DFT results

When Co2Ni (space group I41/amd) is calculated with r2SCAN + spin-orbit coupling, the magnetic anisotropy constant is -0.36 MJ/m³ and the magnetic anisotropy energy is -0.024 meV per magnetic atom.

We ran r²SCAN on Y5Cu (space group P4/mmm, tetragonal) and found that its field gradient Vzz (Cu) is 0.42 ×10²¹ V/m², its field gradient's asymmetry (Cu) is 0.21, its quadrupole coupling size (Cu) is 2.24 MHz and its highest NQR line (Cu) is 1.13 MHz.

When V5NiRu6 (space group Immm) is calculated with r2SCAN + spin-orbit coupling, the magnetic anisotropy constant is 0.17 MJ/m³ and the magnetic anisotropy energy is 0.028 meV per magnetic atom.

When vanadium on the Sb site in kermesite (antimony oxysulfide) (space group P-1, triclinic) (on the 2i (0.04, 0.67, 0.13) site) is calculated with r2SCAN+rVV10 with HSE06 band edges (remark: further charges may be stable), the emission width at 300 K (hole capture at charge 0) is 0.49 eV.

We ran r²SCAN on LaIrPN (space group P4/nmm) and found that its quadrupole coupling size (Ir) is 466 MHz and its highest NQR line (Ir) is 233 MHz.

When Gd(Sc) in scandium selenite (space group P63/m, hexagonal) (at the chemical potential limit most favorable to the defect) is calculated with r2SCAN with HSE06 band edges, the formation energy with Fermi level at valence band top (charge 0) is 0.54 eV.

When manganic sulfate (space group R-3, rhombohedral) (absolute temperature 600 K) is calculated with r2SCAN+U, the frequency below which heat is carried in 100 nm grains (90%) is 203 cm-1.

We ran r2SCAN + spin-orbit coupling on NbNi5Pt6 (space group Cmmm) and found that its orbital moments (spins along a, Nb) is -0.015 μB and its orbital moments (spins along c, Nb) is -0.017 μB.

When a rhombohedral Al2O3(0001)/SiC2N4(111) junction is calculated with r2SCAN+rVV10, the work of separation is 1.24 J/m².

We ran r²SCAN on the 197Au Mössbauer spectrum of Ba2Pd2Au (space group Immm, orthorhombic) and found that its quadrupole splitting (Au) is -3.97 mm/s, its field gradient Vzz (Au) is -35.6 ×10²¹ V/m² and its field gradient's asymmetry (Au) is 0.57.

We ran r²SCAN on Cu3CoS4 (space group P-43m) and found that its Neel temperature is 64 K, its mean field temperature is 106 K, its Curie Weiss temperature is 54 K, its fastest magnon speed is 20 km/s and its slowest magnon speed is 15 km/s.

We ran r²SCAN on the 197Au Mössbauer spectrum of Sr6Au2N3Cl (space group P-3m1, trigonal) and found that its quadrupole splitting (Au) is 1.04 mm/s, its field gradient Vzz (Au) is 9.83 ×10²¹ V/m² and its field gradient's asymmetry (Au) is 0.00.

We ran r2SCAN+rVV10 with HSE06 band edges on Li on Rb's site in Rb5LiO2Te (space group P4/mmm) (site 4i at 0 0.5 0.26, in the growth that favours it most) and found that its formation energy with Fermi level at valence band top (charge 0) is 1.05 eV.

When holes in Sr2NbN3 (space group C2/c, monoclinic) is calculated with HSE06 + spin-orbit coupling, the highest power factor over relaxation time (600 K) is 21 ×10¹⁰ W/(m K² s) and the highest power factor over relaxation time (900 K) is 25 ×10¹⁰ W/(m K² s).

When a NdGaO3(100)/SiC(110) [F-43m] junction is calculated with r2SCAN+rVV10, the interface dipole is -1.59 eV.

When Ca2CuZn4Si3 (space group P-4m2, tetragonal) is calculated with r²SCAN, the shear modulus is 35.6 GPa and the universal anisotropy index is 0.95.